Computed values

According to LAK + a wind-force scattering model, the jump of one host Ru atom into a neighboring Ru vacancy in Ru [P63/mmc] (2.64 Å jump with fractional vector 0.33, 0.67, 0.5) (remark: the same calculation in r2SCAN missed its lab check; its sign is often wrong in transition metals) has an electron-wind coefficient K = Z*_wind ρ for current along the jump (negative for a push along the electron flow) of 174 uOhm cm.